DFT results

| Crystal | System | Functional | Remark | Free surface segregation energy E<sub>seg</sub> (bulk Cu substitutional reference, as-cleaved solute site, exothermic negative) [eV] |
|---|---|---|---|---|
| Cu(Re) Σ11 (113)/[1-10] symmetric tilt grain boundary, fcc Cu host with Re at the boundary | areal solute density 1/0.85 nm⁻² | r²SCAN | not checked against measurements | 1.07 |